Calculated properties

According to r2SCAN+rVV10, monoclinic K$_2$Th$_2$SnTe$_6$ (space group C2/m, No. 12) has an energy above hull of 19 meV/atom, a cohesive energy of 4.23 eV/atom, a density of 5.40 g/cm³ and a formation energy with spin-orbit coupling of -1.218 eV/atom.

According to r2SCAN meta-GGA, UMoC2 (space group Pnma) has an elastic constant (C11) of 435 GPa, an elastic constant (C12) of 119 GPa, an elastic constant (C13) of 192 GPa, an elastic constant (C22) of 393 GPa, an elastic constant (C23) of 159 GPa and an elastic constant (C33) of 473 GPa.

At the r2SCAN meta-GGA level, YScMg2Au4 (space group R-3m) shows a permittivity at 633 nm (ε1) of -7.4 and a permittivity at 633 nm (ε2) of 5.9.

At the r2SCAN meta-GGA level, orthorhombic LaMg$_3$As$_3$ (space group Pnma, No. 62) shows a volume of 24.1 Å³ per atom.